Computed values

* O vacancy with added H and Cl near the interface of Si4O5N2 on Si(001), at a depth of 0.3 Å in amorphous Si₄O₅N₂ from interface 1: r²SCAN (remark: one site in one model; its depth differs with its charge; not checked against measurements) binding energy (positive if bound) relative to a free H atom and a free Cl atom (charge 0 before and after) 5.37 eV, binding energy (positive if bound) relative to a free H atom and a free Cl atom (Fermi level at the VBM of Si) 5.37 eV, binding energy (positive if bound) relative to a free H atom and a free Cl atom (Fermi level at mid-gap of Si) 5.37 eV, binding energy (positive if bound) relative to a free H atom and a free Cl atom (Fermi level at the CBM of Si) 5.37 eV
* regular Si-Si bond with added H and Cl near the interface of SiO2 on Si0.75Ge0.25(001) strained to Si, in the Si₀.₇₅Ge₀.₂₅, 1.6 Å away from interface 1: HSE (remark: one site in one model; not checked against measurements) binding energy (positive if bound) relative to a free H atom and a free Cl atom (charge 0 before and after) 3.67 eV, binding energy (positive if bound) relative to a free H atom and a free Cl atom (Fermi level at the VBM of Si0.75Ge0.25) 3.67 eV, binding energy (positive if bound) relative to a free H atom and a free Cl atom (Fermi level at mid-gap of Si0.75Ge0.25) 3.67 eV, binding energy (positive if bound) relative to a free H atom and a free Cl atom (Fermi level at the CBM of Si0.75Ge0.25) 3.67 eV